Crystal	Theory	Remark	Alloy formation energy referenced to the Fm3̄m phases of cobalt and platinum [meV atom⁻¹]
fct PtCo	RPA@PBEsol	doubtful: it includes the strain energy of another functional's geometry	-152.5